compound  space group  method  formation energy from the elements [eV per atom]  experimental value
dodecacalcium hepta-aluminate  I-4, tetragonal  r²SCAN  -3.3  Ca12Al14O33 (I-43d): formation enthalpy -19414 kJ/mol (298 K)
Cs2MgNp2Se6  C2/m, monoclinic  r2SCAN+rVV10  -1.6  -
Li3Ce2MnS6  C2/m  r²SCAN  -1.8  -
Mn2NiCuSb2  R3m, rhombohedral  r²SCAN  -0.3  -
Rb3La2HoTe6  C2/m, monoclinic  r2SCAN+rVV10  -1.7  -
ZnV2Te2O10  P-1, triclinic  r²SCAN  -1.8  -
La5Zn5Ga2  C2/m, monoclinic  r²SCAN  -0.4  -
C28H20Cl6N4  P-1, triclinic  r2SCAN+rVV10  0.0  -
Ag4MnGe2S7  Cc, monoclinic  r²SCAN  -0.4  -
YMg11Cu  C2/m, monoclinic  r²SCAN  0.0  -
Ag3Zn3Ga2  C2/m, monoclinic  r²SCAN  0.0  -
Lu8Te  P-62m, hexagonal  r²SCAN  -0.3  -
Hf4Pd15In  P4/mmm, tetragonal  r²SCAN  -0.8  -
MgRh2Sn  P4/mmm, tetragonal  r²SCAN  -0.6  -
NiAu2(NH3)2(CN)4  C2/c, monoclinic  r2SCAN+rVV10  0.0  -
LaNi4Al8  I4/mmm, tetragonal  r²SCAN  -0.6  -
Y2Rh4InGe3  P-4m2, tetragonal  r²SCAN  -0.8  -
C11H13NO3  P-1, triclinic  r2SCAN+rVV10  -0.3  -
LaCdSbO  P4/nmm, tetragonal  r²SCAN  -1.9  -
RuCu2Zn8  C2/m  r²SCAN  -0.1  -
Ag5SiO4  Pnnm, orthorhombic  r²SCAN  -1.0  -
C16H12Cl4N2O2  C2/c  r2SCAN+rVV10  -0.2  -
CuAuSi  Fmmm, orthorhombic  r²SCAN  0.0  -
LaNiO3  P4/mbm, tetragonal  r2SCAN+U  -2.5  -
ScHf2Ti3N6  C2/m, monoclinic  r²SCAN  -2.0  -
PbCdGe2Cl8  P-1, triclinic  r2SCAN+rVV10  -1.1  -
SrHf2N3  Immm, orthorhombic  r²SCAN  -1.7  -
Y3Ni4Zn7  C2/m  r²SCAN  -0.4  -
Sc3ZnIn  Cmcm, orthorhombic  r²SCAN  -0.4  -
VZn5  Cmmm  r²SCAN  0.0  -
Zr2Pd2Cu2GaAl  P-4m2, tetragonal  r²SCAN  -0.6  -
Pt2InGa3  Pmc21, orthorhombic  r²SCAN  -0.5  -